{"formula": "monoclinic SrZn11Al", "sg": "C2/m", "xc": "r²SCAN", "absolute value of the nuclear quadrupole coupling constant of aluminum [MHz]": 1.93, "maximum aluminum nuclear quadrupole resonance (NQR) frequency [MHz]": 0.513}
{"formula": "monoclinic Ga2GeCl8", "sg": "C2/m", "xc": "r2SCAN+rVV10", "absolute value of the nuclear quadrupole coupling constant of germanium [MHz]": 9.90, "maximum germanium nuclear quadrupole resonance (NQR) frequency [MHz]": 1.65}
{"formula": "BaSi(BO3)2", "sg": "R-3", "xc": "r²SCAN", "absolute value of the nuclear quadrupole coupling constant of oxygen [MHz]": 5.37, "maximum oxygen nuclear quadrupole resonance (NQR) frequency [MHz]": 1.44}
{"formula": "tetragonal MgCrIn5", "sg": "P4/mmm", "xc": "r²SCAN", "absolute value of the nuclear quadrupole coupling constant of chromium [MHz]": 0.352, "maximum chromium nuclear quadrupole resonance (NQR) frequency [MHz]": 0.176}
{"formula": "tetragonal MnNi2Cu", "sg": "P4/mmm", "xc": "r²SCAN", "absolute value of the nuclear quadrupole coupling constant of nickel [MHz]": 4.76, "maximum nickel nuclear quadrupole resonance (NQR) frequency [MHz]": 2.38, "EFG Vzz (Cu) [×10²¹ V/m²]": 0.95, "(Vxx − Vyy)/Vzz at the Cu site": 0.00, "absolute value of the nuclear quadrupole coupling constant of copper [MHz]": 5.04, "maximum copper nuclear quadrupole resonance (NQR) frequency [MHz]": 2.52}
{"formula": "orthorhombic VRuP", "sg": "Pnma", "xc": "r²SCAN", "absolute value of the nuclear quadrupole coupling constant of ruthenium [MHz]": 23.6, "maximum ruthenium nuclear quadrupole resonance (NQR) frequency [MHz]": 6.92, "EFG Vzz (P) [×10²¹ V/m²]": -1.97, "(Vxx − Vyy)/Vzz at the P site": 0.89}
{"formula": "tetragonal CaMg6ZnO8", "sg": "P4/mmm", "xc": "r²SCAN", "absolute value of the nuclear quadrupole coupling constant of zinc [MHz]": 16.8, "maximum zinc nuclear quadrupole resonance (NQR) frequency [MHz]": 5.03}
{"formula": "monoclinic BiZnVO5", "sg": "P2_1/c", "xc": "r²SCAN", "absolute value of the nuclear quadrupole coupling constant of zinc [MHz]": 11.5, "maximum zinc nuclear quadrupole resonance (NQR) frequency [MHz]": 3.24, "EFG Vzz (V) [×10²¹ V/m²]": 2.34, "(Vxx − Vyy)/Vzz at the V site": 0.34, "absolute value of the nuclear quadrupole coupling constant of vanadium [MHz]": 2.94, "maximum vanadium nuclear quadrupole resonance (NQR) frequency [MHz]": 0.624}
{"formula": "rhombohedral CsKCl2", "sg": "R-3m", "xc": "r2SCAN+rVV10", "absolute value of the nuclear quadrupole coupling constant of potassium [MHz]": 1.06, "maximum potassium nuclear quadrupole resonance (NQR) frequency [MHz]": 0.531, "EFG Vzz (Cl) [×10²¹ V/m²]": -0.067, "(Vxx − Vyy)/Vzz at the Cl site": 0.00, "absolute value of the nuclear quadrupole coupling constant of chlorine [MHz]": 0.133, "maximum chlorine nuclear quadrupole resonance (NQR) frequency [MHz]": 0.066}
{"formula": "K2EuGeSe5", "sg": "P21/c", "xc": "r2SCAN+rVV10", "absolute value of the nuclear quadrupole coupling constant of germanium [MHz]": 14.6, "maximum germanium nuclear quadrupole resonance (NQR) frequency [MHz]": 2.32}
{"formula": "hexagonal Fe3Sn2Ge", "sg": "P6/mmm", "xc": "r²SCAN", "absolute value of the nuclear quadrupole coupling constant of germanium [MHz]": 118, "maximum germanium nuclear quadrupole resonance (NQR) frequency [MHz]": 19.7}
{"formula": "tetragonal ScZr2Pd3", "sg": "P4/mmm", "xc": "r²SCAN", "absolute value of the nuclear quadrupole coupling constant of zirconium [MHz]": 1.42, "maximum zirconium nuclear quadrupole resonance (NQR) frequency [MHz]": 0.426}
{"formula": "Fe4ZnGe", "sg": "C2/m", "xc": "r²SCAN", "absolute value of the nuclear quadrupole coupling constant of germanium [MHz]": 29.5, "maximum germanium nuclear quadrupole resonance (NQR) frequency [MHz]": 4.92}
{"formula": "BaAuZn", "sg": "Immm", "xc": "r²SCAN", "absolute value of the nuclear quadrupole coupling constant of zinc [MHz]": 24.2, "maximum zinc nuclear quadrupole resonance (NQR) frequency [MHz]": 7.12}
{"formula": "cubic Rb8Zr6GeBr20", "sg": "Fm-3m", "xc": "r2SCAN+rVV10", "absolute value of the nuclear quadrupole coupling constant of zirconium [MHz]": 32.2, "maximum zirconium nuclear quadrupole resonance (NQR) frequency [MHz]": 9.66, "EFG Vzz (Ge) [×10²¹ V/m²]": 0.00}
{"formula": "Rb2NbCl4F2", "sg": "C2/m", "xc": "r2SCAN+rVV10", "absolute value of the nuclear quadrupole coupling constant of niobium [MHz]": 19.4, "maximum niobium nuclear quadrupole resonance (NQR) frequency [MHz]": 3.23, "EFG Vzz (F) [×10²¹ V/m²]": 1.59, "(Vxx − Vyy)/Vzz at the F site": 0.30}
{"formula": "La5RuZn2", "sg": "Pbam", "xc": "r²SCAN", "absolute value of the nuclear quadrupole coupling constant of zinc [MHz]": 10.5, "maximum zinc nuclear quadrupole resonance (NQR) frequency [MHz]": 3.12}
{"formula": "triclinic BaMg2(BO3)2", "sg": "P-1", "xc": "r²SCAN", "absolute value of the nuclear quadrupole coupling constant of magnesium [MHz]": 8.84, "maximum magnesium nuclear quadrupole resonance (NQR) frequency [MHz]": 2.42, "EFG Vzz (B) [×10²¹ V/m²]": 2.72, "(Vxx − Vyy)/Vzz at the B site": 0.24, "absolute value of the nuclear quadrupole coupling constant of boron [MHz]": 2.67, "maximum boron nuclear quadrupole resonance (NQR) frequency [MHz]": 1.35}
{"formula": "tetragonal Hf4AlSn", "sg": "I422", "xc": "r²SCAN", "absolute value of the nuclear quadrupole coupling constant of aluminum [MHz]": 9.38, "maximum aluminum nuclear quadrupole resonance (NQR) frequency [MHz]": 2.81, "EFG Vzz (Sn) [×10²¹ V/m²]": 8.60, "(Vxx − Vyy)/Vzz at the Sn site": 0.00}
{"formula": "tetragonal Ti4GaAs", "sg": "P4/mcc", "xc": "r²SCAN", "absolute value of the nuclear quadrupole coupling constant of gallium [MHz]": 23.3, "maximum gallium nuclear quadrupole resonance (NQR) frequency [MHz]": 11.6, "EFG Vzz (As) [×10²¹ V/m²]": 19.0, "(Vxx − Vyy)/Vzz at the As site": 0.00, "absolute value of the nuclear quadrupole coupling constant of arsenic [MHz]": 143, "maximum arsenic nuclear quadrupole resonance (NQR) frequency [MHz]": 71.4}
{"formula": "SrCu2Sb2O4Se2", "sg": "I4/mmm", "xc": "r2SCAN+rVV10", "absolute value of the nuclear quadrupole coupling constant of copper [MHz]": 16.2, "maximum copper nuclear quadrupole resonance (NQR) frequency [MHz]": 8.11, "EFG Vzz (Sb) [×10²¹ V/m²]": -19.4, "(Vxx − Vyy)/Vzz at the Sb site": 0.00, "absolute value of the nuclear quadrupole coupling constant of antimony [MHz]": 254, "maximum antimony nuclear quadrupole resonance (NQR) frequency [MHz]": 76.3}
{"formula": "Ba2ReH7", "sg": "Fmm2", "xc": "r²SCAN", "absolute value of the nuclear quadrupole coupling constant of rhenium [MHz]": 361, "maximum rhenium nuclear quadrupole resonance (NQR) frequency [MHz]": 107}
{"formula": "orthorhombic LaCoN3", "sg": "Cmmm", "xc": "r²SCAN", "absolute value of the nuclear quadrupole coupling constant of cobalt [MHz]": 36.2, "maximum cobalt nuclear quadrupole resonance (NQR) frequency [MHz]": 7.62}
{"formula": "SrZnOSe", "sg": "Cmc21", "xc": "r²SCAN", "absolute value of the nuclear quadrupole coupling constant of zinc [MHz]": 20.7, "maximum zinc nuclear quadrupole resonance (NQR) frequency [MHz]": 6.09, "EFG Vzz (O) [×10²¹ V/m²]": 7.07, "(Vxx − Vyy)/Vzz at the O site": 0.55, "absolute value of the nuclear quadrupole coupling constant of oxygen [MHz]": 4.38, "maximum oxygen nuclear quadrupole resonance (NQR) frequency [MHz]": 1.25}